Compound & System & Theory & Remark & Segregation energy at the most stable site, relative to an interstitial site in bulk WSi₂ (negative = favourable) [eV] \\
\hline
interstitial B segregated to the (114)[11̄0] STGB of C11b-structured WSi₂ & 1 solute atom per 0.82 nm² & r2SCAN meta-GGA & not checked against measurements & -2.25 \\